Computed values

Compound  Symmetry  Case  Theory  Poisson's ratio (Hill average)  Longitudinal speed of sound in a polycrystal [km/s]  Transverse speed of sound in a polycrystal [km/s]  Elastic Debye temperature [K]  expt.
BiSn  #225  -  LDA  0.317  3.155  1.634  174.8  -
rock salt InN  #225  in the unit cell of ZrN  GGA-PBEsol  0.276  6.728  3.742  546.1  unstrained InN (wurtzite, P63mc): Debye temperature = 660 K (calorimetric, calorimetry)
rock salt TiC  #225  -  GGA-PBEsol  0.214  10.15  6.124  938.8  Poisson's ratio = 0.19 (ceramic, 298 K, hot-pressed, pulse echo overlap), longitudinal speed of sound = 10.03 km/s (298 K), transverse speed of sound = 6.1 km/s (ceramic, 96% dense, pulse-echo ultrasonic), Debye temperature = 923 K
WO  #221  -  GGA-PBEsol  0.338  5.820  2.878  426.3  -